Simulation summary

- Al3IrRu2Sc3 (P-62m, #189): r2SCAN+SOC DOS near E_F (about ±0.2 eV) 0.645 states/eV per atom
- ZnPt2Ge2, thin (11-20)-oriented layer, about 9 Å thick, orientation given in the ordered crystal's axes, with palladium in place of the outermost platinum: HISS DOS near E_F (about ±0.2 eV) 0.230 states/eV per atom
- CuAl2Se4 (I-42m), (101) surface, 4.8 Å film: HSE06 DOS near E_F (about ±0.2 eV) 0.779 states/eV per atom
- Hf2Zn2Ga (Cmmm), (110) surface, 12.0 Å film: PBEsol DOS near E_F (about ±0.2 eV) 0.785 states/eV per atom
- IrNb4Ti4 (I4/mmm, #139): PBEsol DOS near E_F (about ±0.2 eV) 1.444 states/eV per atom, elastic stiffness c11 245.4 GPa, elastic stiffness c12 109.7 GPa, elastic stiffness c13 134.4 GPa, elastic stiffness c33 221.2 GPa, elastic stiffness c44 26.94 GPa
- ZrWSi, (001) film, about 8 Å thick (on the ordered crystal's own axes), with Ta for the outermost Zr: r2SCAN DOS near E_F (about ±0.2 eV) 0.614 states/eV per atom
- Al2NiRu2Nb (Amm2, #38), (0 1 0) face, 4.2 Å thick: r2SCAN+rVV10 DOS near E_F (about ±0.2 eV) 0.680 states/eV per atom
- Ba4Sr2Ca3 (C2/m), (010) surface, 9.3 Å film: r2SCAN DOS near E_F (about ±0.2 eV) 1.636 states/eV per atom
- Fe2Yb (P6_3/mmc, #194), (10-10) face, 4.3 Å thick: PBEsol (remark: doubtful) DOS near E_F (about ±0.2 eV) 2.534 states/eV per atom, spin polarization near E_F -61.52 %
- Au4Si, thin (110)-oriented layer, around 8 angstroms thick, outermost gold swapped out for cadmium: MS-PBEl DOS near E_F (about ±0.2 eV) 0.392 states/eV per atom
- NiPdPt2Fe2 (Cm, #8), (0 1 0) face, 7.6 Å thick: HSE06 DOS near E_F (about ±0.2 eV) 0.281 states/eV per atom, spin polarization near E_F -26.55 %, highest spin moment of any atom 3.604 μB
- Mg3Y3CuGe2 (P-62m): r2SCAN+D3(BJ) (remark: doubtful) DOS near E_F (about ±0.2 eV) 0.231 states/eV per atom
- Mo2TaCN2 (P-6m2, #187), (11-20) face, 5.8 Å thick: PBEsol DOS near E_F (about ±0.2 eV) 0.556 states/eV per atom
- Al (Fm-3m), (001) surface, 8.0 Å film: rSCAN (remark: doubtful: the k-mesh, or the interpolation on it, may be too coarse) DOS near E_F (about ±0.2 eV) 0.374 states/eV per atom
- Ni4S (P-421c), (001) surface, 10.0 Å film: PBEsol DOS near E_F (about ±0.2 eV) 1.235 states/eV per atom
- NiRuMo, thin (010)-oriented layer, about 8 Å thick, orientation given in the ordered crystal's axes, with iridium in place of the outermost nickel: HISS DOS near E_F (about ±0.2 eV) 0.760 states/eV per atom
- PdMnTe4 (C2/m, #12), (0 1 0) face, 8.0 Å thick: PBEsol DOS near E_F (about ±0.2 eV) 0.592 states/eV per atom, spin polarization near E_F 8.86 %, highest spin moment of any atom 3.455 μB
- Au4Y2Mg3, thin (10-10)-oriented layer, film thickness ~8 Å, plane indexed on the ordered lattice: rMGGAC DOS near E_F (about ±0.2 eV) 0.509 states/eV per atom
- CoHfSi (Pnma, #62), (0 0 1) face, 7.0 Å thick: r2SCAN DOS near E_F (about ±0.2 eV) 0.903 states/eV per atom
- Al3TiZr2 (P6_3/mmc, #194), (10-10) face, 14.0 Å thick: BEEF-vdW DOS near E_F (about ±0.2 eV) 1.082 states/eV per atom
- CoPd2 (Immm), (010) surface, 9.2 Å film: PBEsol DOS near E_F (about ±0.2 eV) 1.234 states/eV per atom, spin polarization near E_F -66.06 %, highest spin moment of any atom 2.084 μB
- MoW8Nb2 (C2/m, #12), (0 0 1) face, 6.8 Å thick: HSE06 DOS near E_F (about ±0.2 eV) 0.720 states/eV per atom
- AgCo (P-3m1, #164), (10-10) face, 4.7 Å thick: PBEsol (remark: doubtful: this method may have relaxed the cell to another structure than the given one) DOS near E_F (about ±0.2 eV) 0.961 states/eV per atom, spin polarization near E_F -69.19 %, highest spin moment of any atom 1.810 μB
- WSeTe (C2/m, #12): HLE17 DOS near E_F (about ±0.2 eV) 0.258 states/eV per atom
- SnNi2Zr2 (P4_2/mnm, #136), (1 0 0) face, 14.0 Å thick: r2SCAN DOS near E_F (about ±0.2 eV) 0.642 states/eV per atom
- NiCoGe (P-62m, #189), (10-10) face, 5.7 Å thick: HSE06 DOS near E_F (about ±0.2 eV) 0.230 states/eV per atom, spin polarization near E_F 35.99 %, highest spin moment of any atom 1.916 μB
- GaAgSc (P6_3/mmc, #194), (11-20) face, 8.9 Å thick: PBEsol DOS near E_F (about ±0.2 eV) 0.760 states/eV per atom
- Co2VSi3 (R3m, #160), (11-20) face, 5.6 Å thick: PBEsol DOS near E_F (about ±0.2 eV) 0.774 states/eV per atom
- SnTaTi2 (P4/mmm, #123), (1 1 0) face, 4.8 Å thick: mBEEF DOS near E_F (about ±0.2 eV) 1.444 states/eV per atom
- Al5Ni2Ti (I4/mmm, #139), (1 0 0) face, 7.8 Å thick: HSE12s DOS near E_F (about ±0.2 eV) 0.363 states/eV per atom
- Y2IrGe (P21/m), (100) surface, 10.7 Å film: r2SCAN DOS near E_F (about ±0.2 eV) 0.779 states/eV per atom
- Pt3Ti2 (Cmcm, #63), (0 1 0) face, 9.5 Å thick: r2SCAN DOS near E_F (about ±0.2 eV) 0.717 states/eV per atom